{"compound": "Mg2SnGeO6", "space_group": "R3", "method": "MACE-MPA-0 (machine-learned potential)", "Hill shear modulus [GPa]": 80.56, "Young's modulus (Voigt–Reuss–Hill average) [GPa]": 205.0, "highest zone-center phonon frequency of the computed cell [1/cm]": 633.5, "formation energy referenced to the R3̄ phases of MgSnO₃ and MgGeO₃ [meV/atom]": 18.55, "ν (Hill average)": 0.272, "v_L (polycrystal) [km/s]": 7.092}
{"compound": "AgCuGa₂Se₄", "space_group": "I4̄", "system": "cadmium substituting for silver, substitution level 1/4", "method": "PBE+D3(BJ)", "remark": "doubtful: it includes the strain energy of another functional's geometry", "substitution energy [eV]": 0.1}
{"compound": "Al₃NPSb", "space_group": "Cm", "method": "MACE-MPA-0 (machine-learned potential)", "remark": "doubtful: it relaxed to a cell whose proportions differ from the given one's by over 8%; without LO-TO splitting", "highest phonon wavenumber at q = 0 (without LO–TO splitting) [1/cm]": 570}
{"compound": "W₂MoSi₆", "space_group": "C222", "method": "r2SCAN", "cell length a [Å]": 4.582, "lattice constant b [Å]": 7.942, "lattice parameter c [Å]": 6.600}
{"compound": "Pt5Rh3", "space_group": "I4/mmm", "method": "revPBE", "remark": "doubtful: it includes the strain energy of another functional's geometry", "enthalpy of mixing ΔH_mix with respect to pure Fm3̄m rhodium and Fm3̄m platinum [meV/atom]": -13.18}
{"compound": "ordered Sn₀.₂Ge₀.₈Se₀.₄Te₀.₆", "space_group": "Cm", "method": "PET-OMat-S (machine-learned potential)", "mean atomic volume [Å^3/atom]": 28}
{"compound": "SnSi₂", "space_group": "Imm2", "system": "(010) slab, 18.4 Å layer with hydrogen surface passivation", "method": "LDA", "EA [eV]": 4.1}
{"compound": "PtPdSi₄", "space_group": "R3̄m", "method": "PBE", "mean atomic volume [Å^3/atom]": 16}
{"compound": "CsRb₅O₆", "space_group": "Imm2", "method": "PBE+D3(BJ)", "mean atomic volume [Å^3/atom]": 23}
{"compound": "GeSiCSn", "space_group": "P3m1", "method": "r2SCAN", "cell length a [Å]": 3.728, "lattice parameter c [Å]": 12.32}
{"compound": "ordered Hf₀.₇₅Zr₀.₂₅C", "space_group": "Pmmm", "system": "sodium substituting for zirconium, substitution level 1/4", "method": "r2SCAN", "near-Fermi-level density of states (DOS, window half-width ≈ 0.4 eV) [states/eV per atom]": 0.245}
{"compound": "ordered Hg₀.₇₅Zn₀.₂₅Se₀.₂₅S₀.₂₅Te₀.₅", "space_group": "Cm", "method": "PBEsol", "Hill shear modulus [GPa]": 16.02, "Young's modulus (Voigt–Reuss–Hill average) [GPa]": 43.37, "highest zone-center phonon frequency of the computed cell [1/cm]": 250.1, "formation energy referenced to the Cm phases of Hg₃ZnSe₂Te₂ and Hg₃ZnS₂Te₂ [meV/atom]": 3.083, "ν (Hill average)": 0.353, "v_L (polycrystal) [km/s]": 3.082}
{"compound": "ordered Mg₀.₈Zn₀.₂O", "space_group": "R3̄m", "system": "gallium substituting for zinc, substitution level 1/4", "method": "r2SCAN", "remark": "doubtful", "net magnetic moment of the simulation cell (spin only) [Bohr magnetons]": 0.125, "largest atomic spin magnetic moment [Bohr magnetons]": 0.032}
{"compound": "L11 CoPt", "system": "(112̄0) slab, 5.4 Å slab", "method": "MEAM (force field)", "surface energy [J/m2]": 2.3}
{"compound": "MgNi₂Ga", "space_group": "Fm3̄m", "system": "(110) slab, 8.3 Å slab", "method": "r2SCAN", "near-Fermi-level density of states (DOS, window half-width ≈ 0.2 eV) [states/eV per atom]": 0.477}
{"compound": "ordered HgS₀.₅Te₀.₅", "space_group": "R3m", "system": "(112̄0) slab, 8.8 Å slab", "method": "r2SCAN", "EA [eV]": 4.4}